DFT results

VW2CN2 [P-6m2], neutral V vacancy, 24-atom cell; HSE06; electronic density of states near the Fermi level (within about 0.4 eV): 0.216 states/eV per atom